wurtzite ZnO [P63mc], N_{i}, charge +1, spin 1, about Cs symmetry, nucleus: Zn with 4 O at 1.91 to 2.11 Å, 2.81 Å from the atom with the most spin by HSE => quadrupole coupling eQVzz/h of ⁶⁷Zn 44.9 MHz, field-gradient asymmetry η 0.12, net spin on the atom (in its Voronoi cell) 0.011 electrons, net s spin on the atom (in its PAW sphere) 0.001 electrons, net p spin on the atom (in its PAW sphere) 0.005 electrons, net d spin on the atom (in its PAW sphere) 0.006 electrons